Simulation summary

rock-salt InP (Fm-3m) / r2SCAN / near-Fermi-level density of states (DOS, window half-width ≈ 0.4 eV) 0.454 states/eV per atom
In4Pt3 (R-3m), substitutional cadmium impurity at the indium site (7-fold site), 1 in 16 / r²SCAN+SOC / near-Fermi-level density of states (DOS, window half-width ≈ 0.4 eV) 0.393 states/eV per atom
Ge2TaZr2 (P4/mbm) / HSE06 / near-Fermi-level density of states (DOS, window half-width ≈ 0.4 eV) 0.346 states/eV per atom / Hill shear modulus 106.0 GPa / E_Hill 260.9 GPa / stiffness matrix element C11 313.9 GPa / stiffness matrix element C12 95.00 GPa / stiffness matrix element C13 102.2 GPa
Cu4HfIr (F-43m), neutral antisite copper on the iridium sublattice, 24-atom cell / r²SCAN+SOC / near-Fermi-level density of states (DOS, window half-width ≈ 0.4 eV) 0.525 states/eV per atom
MgNi6Ti5 (C2/m) / r²SCAN+rVV10 / near-Fermi-level density of states (DOS, window half-width ≈ 0.4 eV) 0.933 states/eV per atom
NbTaW4 (P-3m1) / optB88-vdW / near-Fermi-level density of states (DOS, window half-width ≈ 0.4 eV) 0.492 states/eV per atom
Al4Ca2CuPt3 (P-4m2) / PBEsol (remark: doubtful: it relaxed to a cell whose proportions differ from the given one's by over 8%) / near-Fermi-level density of states (DOS, window half-width ≈ 0.4 eV) 0.501 states/eV per atom
GaGeMn (P4/nmm), substitutional copper impurity at the germanium site, 1 in 8 / WC / near-Fermi-level density of states (DOS, window half-width ≈ 0.4 eV) 0.421 states/eV per atom / spin polarization near EF -17.09 % / highest spin magnetic moment among all atomic sites 2.109 μ_B